First-principles data

[r2SCAN shifted to the HSE06 gap] scandium sesquiselenide (Sc2Se3) in #148: calculated absorption onset energy minus bandgap = 0.36 eV, photon energy at which the direct absorption coefficient reaches 10 μm⁻¹ = 2.55 eV, direct absorption coefficient at 589 nm = 0.28 per μm, maximum theoretical PV efficiency for a 0.5-micrometer-thick absorber (direct absorption only) = 15.8 %
[r2SCAN shifted to the HSE06 gap] CuCdPu2O8 in #65: calculated absorption onset energy minus bandgap = 0.08 eV, photon energy at which the direct absorption coefficient reaches 10 μm⁻¹ = 2.58 eV, direct absorption coefficient at 589 nm = 0.00 per μm, maximum theoretical PV efficiency for a 0.5-micrometer-thick absorber (direct absorption only) = 15.9 %
[r2SCAN+rVV10 shifted to the HSE06 gap] CsAgCu2Se2 in C2/m: calculated absorption onset energy minus bandgap = 0.09 eV, photon energy at which the direct absorption coefficient reaches 10 μm⁻¹ = 2.98 eV, direct absorption coefficient at 589 nm = 0.00 per μm, maximum theoretical PV efficiency for a 0.5-micrometer-thick absorber (direct absorption only) = 8.7 %
[r2SCAN shifted to the HSE06 gap + SOC] La2AuAs2O in #12: calculated absorption onset energy minus bandgap = 0.58 eV, photon energy at which the direct absorption coefficient reaches 10 μm⁻¹ = 1.55 eV, direct absorption coefficient at 589 nm = 24 per μm, maximum theoretical PV efficiency for a 0.5-micrometer-thick absorber (direct absorption only) = 3.3 %
[r2SCAN shifted to the HSE06 gap] Na3Cr3GeSe8 in #166: calculated absorption onset energy minus bandgap = 0.08 eV, photon energy at which the direct absorption coefficient reaches 10 μm⁻¹ = 2.16 eV, direct absorption coefficient at 589 nm = 6.9 per μm, maximum theoretical PV efficiency for a 0.5-micrometer-thick absorber (direct absorption only) = 17.0 %
[r2SCAN shifted to the HSE06 gap] B2CS in #122: calculated absorption onset energy minus bandgap = 2.21 eV, photon energy at which the direct absorption coefficient reaches 10 μm⁻¹ = 4.87 eV, direct absorption coefficient at 589 nm = 0.00 per μm, maximum theoretical PV efficiency for a 0.5-micrometer-thick absorber (direct absorption only) = 0.4 %
[r2SCAN+rVV10 shifted to the HSE06 gap] Rb2TlNbCl6 in I4/m: calculated absorption onset energy minus bandgap = 1.64 eV, photon energy at which the direct absorption coefficient reaches 10 μm⁻¹ = 4.07 eV, direct absorption coefficient at 589 nm = 0.0078 per μm, maximum theoretical PV efficiency for a 0.5-micrometer-thick absorber (direct absorption only) = 6.2 %
[r2SCAN shifted to the HSE06 gap + SOC] ThH2Po in #59: calculated absorption onset energy minus bandgap = 0.26 eV, photon energy at which the direct absorption coefficient reaches 10 μm⁻¹ = 1.81 eV, direct absorption coefficient at 589 nm = 32 per μm, maximum theoretical PV efficiency for a 0.5-micrometer-thick absorber (direct absorption only) = 10.3 %
[r2SCAN+rVV10 shifted to the HSE06 gap] KZnPdCl6 in C2: calculated absorption onset energy minus bandgap = 0.06 eV, photon energy at which the direct absorption coefficient reaches 10 μm⁻¹ = 3.05 eV, direct absorption coefficient at 589 nm = 1.1 per μm, maximum theoretical PV efficiency for a 0.5-micrometer-thick absorber (direct absorption only) = 10.8 %
[r2SCAN+rVV10 shifted to the HSE06 gap] Y2AtCl2 in C2/m: calculated absorption onset energy minus bandgap = 0.21 eV, photon energy at which the direct absorption coefficient reaches 10 μm⁻¹ = 1.43 eV, direct absorption coefficient at 589 nm = 28 per μm, maximum theoretical PV efficiency for a 0.5-micrometer-thick absorber (direct absorption only) = 26.8 %
[r2SCAN+rVV10 shifted to the HSE06 gap] RhSF in #156: calculated absorption onset energy minus bandgap = 1.00 eV, photon energy at which the direct absorption coefficient reaches 10 μm⁻¹ = 3.19 eV, direct absorption coefficient at 589 nm = 0.00 per μm, maximum theoretical PV efficiency for a 0.5-micrometer-thick absorber (direct absorption only) = 2.5 %
[r2SCAN+rVV10 shifted to the HSE06 gap] Na4Dy3ScTe8 in #166 (remark: 4f levels left out): calculated absorption onset energy minus bandgap = 0.72 eV, photon energy at which the direct absorption coefficient reaches 10 μm⁻¹ = 2.68 eV, direct absorption coefficient at 589 nm = 0.57 per μm, maximum theoretical PV efficiency for a 0.5-micrometer-thick absorber (direct absorption only) = 14.3 %
[r2SCAN shifted to the HSE06 gap] Bi3O4At in #123: calculated absorption onset energy minus bandgap = 0.62 eV, photon energy at which the direct absorption coefficient reaches 10 μm⁻¹ = 3.24 eV, direct absorption coefficient at 589 nm = 4.8 per μm, maximum theoretical PV efficiency for a 0.5-micrometer-thick absorber (direct absorption only) = 15.2 %
[r2SCAN shifted to the HSE06 gap] ZnScCrS4 in #74: calculated absorption onset energy minus bandgap = 0.41 eV, photon energy at which the direct absorption coefficient reaches 10 μm⁻¹ = 2.81 eV, direct absorption coefficient at 589 nm = 0.16 per μm, maximum theoretical PV efficiency for a 0.5-micrometer-thick absorber (direct absorption only) = 13.9 %
[r2SCAN shifted to the HSE06 gap] La5AcN6 in #12: calculated absorption onset energy minus bandgap = 0.22 eV, photon energy at which the direct absorption coefficient reaches 10 μm⁻¹ = 1.10 eV, direct absorption coefficient at 589 nm = 17 per μm, maximum theoretical PV efficiency for a 0.5-micrometer-thick absorber (direct absorption only) = 20.8 %
[r2SCAN shifted to the HSE06 gap] CuGaTeS in #9: calculated absorption onset energy minus bandgap = 0.16 eV, photon energy at which the direct absorption coefficient reaches 10 μm⁻¹ = 2.53 eV, direct absorption coefficient at 589 nm = 4.0 per μm, maximum theoretical PV efficiency for a 0.5-micrometer-thick absorber (direct absorption only) = 25.7 %
[r2SCAN+rVV10 shifted to the HSE06 gap] C12H10O4PbS2 in #15: calculated absorption onset energy minus bandgap = 0.03 eV, photon energy at which the direct absorption coefficient reaches 10 μm⁻¹ = 2.61 eV, direct absorption coefficient at 589 nm = 0.00 per μm, maximum theoretical PV efficiency for a 0.5-micrometer-thick absorber (direct absorption only) = 11.7 %
[r2SCAN+rVV10 shifted to the HSE06 gap] Pr2GeI2 in #164 (remark: 4f levels left out): calculated absorption onset energy minus bandgap = 0.26 eV, photon energy at which the direct absorption coefficient reaches 10 μm⁻¹ = 0.72 eV, direct absorption coefficient at 589 nm = 30 per μm, maximum theoretical PV efficiency for a 0.5-micrometer-thick absorber (direct absorption only) = 9.5 %
[r2SCAN+rVV10 shifted to the HSE06 gap] BaMg2MnTe4 in Cmcm: calculated absorption onset energy minus bandgap = 0.34 eV, photon energy at which the direct absorption coefficient reaches 10 μm⁻¹ = 2.60 eV, direct absorption coefficient at 589 nm = 0.90 per μm, maximum theoretical PV efficiency for a 0.5-micrometer-thick absorber (direct absorption only) = 18.3 %
[r2SCAN+U shifted to the HSE06 gap] NiP3O9 in Pccn: calculated absorption onset energy minus bandgap = 0.30 eV, photon energy at which the direct absorption coefficient reaches 10 μm⁻¹ = 2.30 eV, direct absorption coefficient at 589 nm = 0.66 per μm, maximum theoretical PV efficiency for a 0.5-micrometer-thick absorber (direct absorption only) = 16.8 %
[r2SCAN+U+rVV10 shifted to the HSE06 gap] ordered Rb0.5Na0.5FeI4 in #147: calculated absorption onset energy minus bandgap = 0.07 eV, photon energy at which the direct absorption coefficient reaches 10 μm⁻¹ = 2.53 eV, direct absorption coefficient at 589 nm = 0.00 per μm, maximum theoretical PV efficiency for a 0.5-micrometer-thick absorber (direct absorption only) = 14.1 %
[r2SCAN shifted to the HSE06 gap] MgP2 in Pna21: calculated absorption onset energy minus bandgap = 0.27 eV, photon energy at which the direct absorption coefficient reaches 10 μm⁻¹ = 3.07 eV, direct absorption coefficient at 589 nm = 0.00 per μm, maximum theoretical PV efficiency for a 0.5-micrometer-thick absorber (direct absorption only) = 13.5 %
[r2SCAN+rVV10 shifted to the HSE06 gap] Tl2Bi2SnO6 in P-3: calculated absorption onset energy minus bandgap = 0.89 eV, photon energy at which the direct absorption coefficient reaches 10 μm⁻¹ = 3.84 eV, direct absorption coefficient at 589 nm = 0.00 per μm, maximum theoretical PV efficiency for a 0.5-micrometer-thick absorber (direct absorption only) = 2.0 %
[r2SCAN+U shifted to the HSE06 gap] gamma-manganese(IV) oxide in #12: calculated absorption onset energy minus bandgap = 0.41 eV, photon energy at which the direct absorption coefficient reaches 10 μm⁻¹ = 3.29 eV, direct absorption coefficient at 589 nm = 0.00 per μm, maximum theoretical PV efficiency for a 0.5-micrometer-thick absorber (direct absorption only) = 7.2 %